Calculated properties

B-segregated Mo(001)/TiN(001) coincidence interface, one solute atom per 0.79 nm², matched at 8:9 surface cells, rotated by 45°, TiN strained by -0.7% and -0.7%
functional: PBEsol
remark: the same calculation in r2SCAN missed its lab check; an idealized interface, with no sites tried inside the TiN
change in ideal work of separation per segregant atom, Rice-Wang thermodynamic model, segregant on the TiN fracture surface (negative if embrittling): 2.99 eV

Cu substituting for Al at the Σ3 (111)[11̄0] symmetric tilt grain boundary in RhAl with the CsCl structure, one solute atom per 0.61 nm²
functional: PBEsol
remark: not checked against measurements; the fracture surfaces are metastable
Rice-Wang change in work of separation per solute atom, solute at its most stable site on either fracture surface (negative if embrittling): 0.60 eV

Si substituting for Al at the coincidence interface of NiAl(110) with Ta-terminated WC-type TaN(0001), one solute atom per 1.51 nm², matched at 13:20 surface cells, rotated by 16.1°, TaN strained by 1.5% and -0.6%
functional: RPBE
remark: the same calculation in r2SCAN missed its lab check; an idealized interface, with no sites tried inside the TaN; the conductor would break within itself first
change in ideal work of separation per segregant atom, Rice-Wang thermodynamic model, segregant on the TaN fracture surface (negative if embrittling): 1.83 eV

Cl-doped Σ13 (431)[1̄11] symmetric tilt grain boundary in fcc Cu, one solute atom per 0.98 nm²
functional: RPBE
remark: only its sign in r2SCAN was checked against measurements
free-surface minus interface segregation energy per solute atom (Rice-Wang, negative = embrittling), with the solute at its as-cleaved surface site: -2.71 eV

Ti substituting for Al at the Σ9 (221)[1-10] symmetric tilt grain boundary in CsCl-type NiAl, one solute atom per 0.74 nm²
functional: PBEsol
remark: not checked against measurements; the cut leaves faces that lie above the crystal's plain ones
Rice-Wang change in work of separation per solute atom, solute at its most stable site on either fracture surface (negative if embrittling): 0.20 eV

N at the Σ11 (113)[1-10] symmetric tilt grain boundary in fcc Rh, one solute atom per 0.84 nm²
functional: RPBE
remark: only its sign in r2SCAN was checked against measurements
free-surface minus interface segregation energy per solute atom (Rice-Wang, negative = embrittling), with the solute at its as-cleaved surface site: -1.56 eV

Re at the Mo/β-Si₃N₄ coincidence phase boundary, (110) plane of Mo against (0001) plane of β-Si₃N₄, one solute atom per 1.05 nm², matched at 15:2 surface cells, rotated by 19.5°, Si3N4 strained by 3.6% and 1.5%
functional: PBEsol
remark: the same calculation in r2SCAN missed its lab check; an idealized interface, with no sites tried inside the Si3N4; the fracture surfaces are metastable
Rice-Wang change in work of separation per solute atom, solute on the Mo fracture surface (negative if embrittling): 0.42 eV

Mg at the Mo(110)/α-quartz SiO₂(0001) coincidence interface with O-terminated SiO₂, one solute atom per 1.19 nm², matched at 17:6 surface cells, rotated by 4.7°, SiO2 strained by -0.9% and -4.3%
functional: RPBE
remark: the same calculation in r2SCAN missed its lab check; an idealized interface, with no sites tried inside the SiO2; the partner has distorted; the conductor would break within itself first; the fracture surfaces are metastable; the bare oxygen-rich face may have a lower form
Rice-Wang change in work of separation per solute atom, solute on the Mo fracture surface (negative if embrittling): -0.94 eV

interstitial C at the coincidence interface of tetragonal MoSi2(110) with Ti(0001), one solute atom per 0.71 nm², matched at 4:9 surface cells, rotated by 0.1°, Ti strained by 2.8% and 2.5%
functional: PBEsol
remark: the same calculation in r2SCAN missed its lab check; an idealized interface, with no sites tried inside the Ti; the conductor would break within itself first
Rice-Wang change in work of separation per solute atom, solute on the Ti fracture surface (negative if embrittling): 0.05 eV

Pt-doped (101̄2)[12̄10] symmetric tilt GB in hcp Ru, one solute atom per 0.69 nm²
functional: RPBE
remark: only its sign in r2SCAN was checked against measurements
Rice-Wang change in work of separation per solute atom, solute at its most stable site on either fracture surface (negative if embrittling): -0.64 eV

substitutional Mo on the Sc site at the Σ5 (310)[001] symmetric tilt grain boundary in L1₂-ordered Al₃Sc, one solute atom per 1.06 nm²
functional: RPBE
remark: not checked against measurements
Rice-Wang change in work of separation per solute atom, solute at its most stable site on either fracture surface (negative if embrittling): 0.12 eV

substitutional S on the Si sublattice at the (211) twin boundary in C11b MoSi₂, one solute atom per 0.85 nm²
functional: PBEsol
remark: not checked against measurements
Rice-Wang change in work of separation per solute atom, solute at its most stable site on either fracture surface (negative if embrittling): -1.51 eV

Al substituting for Si at the coincidence interface of B20 CoSi(001) with Ti-terminated TiN(111), one solute atom per 1.15 nm², matched at 6:15 surface cells, rotated by 0°, TiN strained by 1.5% and -2.4%
functional: r²SCAN
remark: this method missed its lab check; an idealized interface, with no sites tried inside the TiN; the host has moments that may be an artifact; the interface was relaxed in a higher electronic state; the conductor would break within itself first
change in ideal work of separation per segregant atom, Rice-Wang thermodynamic model, segregant on the CoSi fracture surface (negative if embrittling): 0.20 eV
ΔW_sep/A, solute on the CoSi fracture surface: 0.03 J m-2

fcc Ir Σ9 (114)[11̄0] symmetrical tilt grain boundary with Al impurity, one solute atom per 1.25 nm²
functional: r²SCAN
remark: only its sign was checked against measurements; the parted cell's thin grains changed as it relaxed
Rice-Wang change in work of separation per solute atom, solute at its most stable site on either fracture surface (negative if embrittling): -0.47 eV
ΔW_sep (solute at its lowest-energy fracture-surface site): -0.06 J m-2

bcc Mo Σ5 (310)[001] symmetrical tilt grain boundary with Zn impurity, one solute atom per 0.78 nm²
functional: PBEsol
remark: only its sign in r2SCAN was checked against measurements
Rice-Wang change in work of separation per solute atom, solute at its most stable site on either fracture surface (negative if embrittling): -1.42 eV

S substituting for Si at the metastable form of the coincidence interface of Si-terminated NiSi2(111) with N-terminated TiN(111), one solute atom per 0.88 nm², matched at 7:12 surface cells, rotated by 10.9°, TiN strained by -2.8% and -2.8%
functional: PBEsol
remark: the same calculation in r2SCAN missed its lab check; an idealized interface, with no sites tried inside the TiN; the clean interface may be only metastable; the conductor would break within itself first; the fracture surfaces are metastable
change in ideal work of separation per segregant atom, Rice-Wang thermodynamic model, segregant on the NiSi₂ fracture surface (negative if embrittling): -1.53 eV

atom of tungsten in place of silicon at the coincidence boundary between the Si-terminated (111) face of CoSi₂ and (0001)-oriented β-Si₃N₄, one solute atom per 0.49 nm², matched at 4:1 surface cells, rotated by 0°, Si3N4 strained by -1.2% and -1.2%
functional: r²SCAN
remark: this method missed its lab check; an idealized interface, with no sites tried inside the Si3N4; the fracture surfaces are metastable
change in ideal work of separation per segregant atom, Rice-Wang thermodynamic model, segregant on the CoSi₂ fracture surface (negative if embrittling): -0.28 eV
ΔW_sep/A, solute on the CoSi₂ fracture surface: -0.09 J m-2

W substituting for Al at the Σ3 (112)[1-10] symmetric tilt grain boundary in CsCl-type IrAl, one solute atom per 0.88 nm²
functional: PBEsol
remark: not checked against measurements
free-surface minus interface segregation energy per solute atom (Rice-Wang, negative = embrittling), with the solute at its as-cleaved surface site: 0.37 eV

C54 TiSi₂ with As substituted on Si sites at the (113) twin boundary, one solute atom per 0.72 nm², with a the shortest axis and c the longest
functional: PBEsol
remark: not checked against measurements; the fracture surfaces are metastable
free-surface minus interface segregation energy per solute atom (Rice-Wang, negative = embrittling), with the solute at its as-cleaved surface site: -0.81 eV

S at the Cu/TaN coincidence phase boundary, (111) plane of Cu against the N-terminated (0001) plane of WC-type TaN, one solute atom per 0.66 nm², matched at 4:3 surface cells, rotated by 30°, TaN strained by -0.6% and -0.6%
functional: r²SCAN
remark: this method missed its lab check; an idealized interface, with no sites tried inside the TaN; the fracture surfaces are metastable; the host has moments that may be an artifact
Rice-Wang change in work of separation per solute atom, solute on the Cu fracture surface (negative if embrittling): -2.16 eV
change in work of separation per unit area (solute on the Cu fracture surface): -0.52 J m-2

Cl in place of Ru at the RuAl(110) / TiN(111) (Ti-terminated) coincidence interface, one solute atom per 1.64 nm², matched at 13:21 surface cells, rotated by 11.3°, TiN strained by 1.7% and -1.2%
functional: RPBE
remark: the same calculation in r2SCAN missed its lab check; an idealized interface, with no sites tried inside the TiN; the conductor would break within itself first
change in ideal work of separation per segregant atom, Rice-Wang thermodynamic model, segregant on the RuAl fracture surface (negative if embrittling): -3.22 eV

S substituting for Si at the coincidence interface of tetragonal MoSi2(110) with bcc Ta(110), one solute atom per 1.06 nm², matched at 3:7 surface cells, rotated by 24.7°, Ta strained by 1.4% and -3.1%
functional: r²SCAN
remark: this method missed its lab check; an idealized interface, with no sites tried inside the Ta; the conductor would break within itself first
change in ideal work of separation per segregant atom, Rice-Wang thermodynamic model, segregant on the MoSi₂ fracture surface (negative if embrittling): -1.50 eV
ΔW_sep/A, solute on the MoSi₂ fracture surface: -0.23 J m-2

Ti at the Cu(111)/C-terminated 3C-SiC(1̄1̄1̄) coincidence interface, one solute atom per 0.72 nm², matched at 13:9 surface cells, rotated by 13.9°, SiC strained by -1.4% and -1.4%
functional: PBEsol
remark: the same calculation in r2SCAN missed its lab check; an idealized interface, with no sites tried inside the SiC; includes a transfer of charge that parted faces wouldn't have
change in ideal work of separation per segregant atom, Rice-Wang thermodynamic model, segregant on the SiC fracture surface (negative if embrittling): -1.94 eV

S at the Cu/TiN coincidence phase boundary with (111) planes facing each other and N-terminated TiN, one solute atom per 0.66 nm², matched at 4:3 surface cells, rotated by 30°, TiN strained by -2.4% and -2.4%
functional: r²SCAN
remark: this method missed its lab check; an idealized interface, with no sites tried inside the TiN
change in ideal work of separation per segregant atom, Rice-Wang thermodynamic model, segregant on the TiN fracture surface (negative if embrittling): -0.40 eV
ΔW_sep/A, solute on the TiN fracture surface: -0.10 J m-2

S substituting for Al at the metastable form of the coincidence interface of NiAl(110) with N-terminated wurtzite AlN(000-1), one solute atom per 0.93 nm², matched at 8:11 surface cells, rotated by 12.4°, AlN strained by 3.7% and -2.7%
functional: RPBE
remark: the same calculation in r2SCAN missed its lab check; an idealized interface, with no sites tried inside the AlN; the clean interface may be only metastable; the conductor would break within itself first; the fracture surfaces are metastable
change in ideal work of separation per segregant atom, Rice-Wang thermodynamic model, segregant on the NiAl fracture surface (negative if embrittling): -1.46 eV

interstitial B at the Σ5 (310)[001] symmetric tilt grain boundary in θ-CuAl2, one solute atom per 0.91 nm²
functional: PBEsol
remark: not checked against measurements
Rice-Wang change in work of separation per solute atom, solute at its most stable site on either fracture surface (negative if embrittling): -0.16 eV

fcc Ag symmetric tilt Σ5 (310)/[001] GB with Te solute, one solute atom per 1.07 nm²
functional: RPBE
remark: only its sign in r2SCAN was checked against measurements
free-surface minus interface segregation energy per solute atom (Rice-Wang, negative = embrittling), with the solute at its as-cleaved surface site: -0.57 eV

interstitial O at the coincidence interface of Si-terminated CoSi2(111) with two sheets of graphene, one solute atom per 1.10 nm², matched at 3:7 surface cells, rotated by 10.9°, graphene strained by 0.1% and 0.1%
functional: r2SCAN+rVV10
remark: the same calculation in r2SCAN missed its lab check; an idealized interface, with no sites tried inside the graphene
change in ideal work of separation per segregant atom, Rice-Wang thermodynamic model, segregant on the CoSi₂ fracture surface (negative if embrittling): -0.08 eV
ΔW_sep/A, solute on the CoSi₂ fracture surface: -0.01 J m-2

W substitution for Co at the Σ11 (113)[11̄0] symmetric tilt GB in fluorite CoSi₂, one solute atom per 0.94 nm²
functional: r²SCAN
remark: not checked against measurements; the fracture surfaces are metastable; the host has moments that may be an artifact
free-surface minus interface segregation energy per solute atom (Rice-Wang, negative = embrittling), with the solute at its as-cleaved surface site: 0.68 eV
change in the Griffith work of interfacial separation due to the solute (solute left at the site where cleavage finds it): 0.12 J m-2
E_seg^FS (substitutional in bulk CoSi₂ → as-cleaved surface site, negative = bound): -1.20 eV

Cl substituting for Al at the coincidence interface of Al-terminated θ-CuAl2(001) with two sheets of graphene, one solute atom per 1.08 nm², matched at 3:20 surface cells, rotated by 15°, graphene strained by 3.5% and -0.4%
functional: rev-vdW-DF2
remark: the same calculation in r2SCAN missed its lab check; an idealized interface, with no sites tried inside the graphene
change in ideal work of separation per segregant atom, Rice-Wang thermodynamic model, segregant on the CuAl₂ fracture surface (negative if embrittling): -0.82 eV

C at the coincidence interface of Ir(111) with Ta-terminated WC-type TaN(0001), one solute atom per 1.02 nm², matched at 16:13 surface cells, rotated by 13.9°, TaN strained by 2.7% and 2.7%
functional: RPBE
remark: the same calculation in r2SCAN missed its lab check; an idealized interface, with no sites tried inside the TaN; the conductor would break within itself first
change in ideal work of separation per segregant atom, Rice-Wang thermodynamic model, segregant on the TaN fracture surface (negative if embrittling): -1.23 eV

Al substituting for Mo at the coincidence interface of tetragonal MoSi2(110) with Ti-terminated TiN(111), one solute atom per 0.71 nm², matched at 4:9 surface cells, rotated by 0.1°, TiN strained by 0.9% and 0.6%
functional: PBEsol
remark: the same calculation in r2SCAN missed its lab check; an idealized interface, with no sites tried inside the TiN; the conductor would break within itself first
change in ideal work of separation per segregant atom, Rice-Wang thermodynamic model, segregant on the MoSi₂ fracture surface (negative if embrittling): -1.06 eV